r2SCAN+rVV10 gives ruthenium in an interstitial position (Ru_i) in monoclinic BiSbTe3 [P2/m, No. 10] (ordered alloy) a r_min(Ru–Te), charge state q = +2 of 2.74 Å, a r_min(Ru–Te), charge state q = +1 of 2.74 Å and a r_min(Ru–Sb), charge state q = -2 of 2.47 Å.